First-principles data

Formula & Case & Method & Remark & Core-level Ga 2p3/2 binding-energy shift (relative to the substrate's own line) [eV] \\
\hline
bare a-InGaZnO4 surface & surface Ga atom (bonded to 4 O, and to I of the adsorbate; 1.8 Å below the adsorbate-free surface's top heavy atom) beside intact adsorbed SiH2I2, adsorbed at a surface density of 0.86 × 10¹⁴ per cm² & PBEsol ΔSCF on r2SCAN+rVV10 geometries & its lab check passed, but had no case like this; one small patch, and a learned potential made the glass; at best metastable, as a reacted form is lower & -0.13 \\
bare GaAs(110) & surface Ga atom (bonded to 3 As, and to O of the adsorbate; 0.5 Å below the adsorbate-free surface's top heavy atom) beside intact adsorbed MeOH, coverage 0.74 per nm² & PBEsol ΔSCF on r2SCAN+rVV10 geometries & its lab check passed, but had no case like this & 0.17 \\